- TlPb2LaSnSe4S [P63mc]: Meep, on r2SCAN with the gap of HSE06 wire-grid polarisation extinction ratio for 365 nm light 49.8 dB, transmittance of the wire-grid polariser at a wavelength of 365 nm 60 %
- rhombohedral BaNi4O8 [R-3m]: Meep, on r2SCAN+U with the gap of HSE06 wire-grid polarisation extinction ratio for 365 nm light 13.9 dB, transmittance of the wire-grid polariser at a wavelength of 365 nm 76 %
- Ta2Ni4Ir [C2/m]: Meep, on r2SCAN wire-grid polarisation extinction ratio for 365 nm light 41.2 dB, transmittance of the wire-grid polariser at a wavelength of 365 nm 65 %
- rhombohedral InGa3BiSb3 [R3m]: Meep, on r2SCAN wire-grid polarisation extinction ratio for 365 nm light 57.9 dB, transmittance of the wire-grid polariser at a wavelength of 365 nm 58 %